First-principles data

tetragonal Na2LiPS4 [I-4] by HSE06 -> cell volume per atom 21.5 Å³/atom
orthorhombic TlPdCl3 [Cmcm] by r2SCAN+rVV10 -> enthalpy of formation -0.90 eV per atom